tetragonal Ta2NbAu2 (space group I4/mmm, tetragonal)
functional: r2SCAN
reflection dip wavelength λ_dip: 580 nm
R_min at the reflectivity dip: 51 %

LaScAl6 (space group P-6m2)
functional: r2SCAN
reflection dip wavelength λ_dip: 720 nm
R_min at the reflectivity dip: 60 %

cubic SrRh4Bi12 (space group Im-3, cubic)
functional: r2SCAN+rVV10
reflection dip wavelength λ_dip: 390 nm
R_min at the reflectivity dip: 53 %

tetragonal ScIr2Zn (space group P4/mmm, tetragonal)
functional: r2SCAN
reflection dip wavelength λ_dip: 400 nm
R_min at the reflectivity dip: 39 %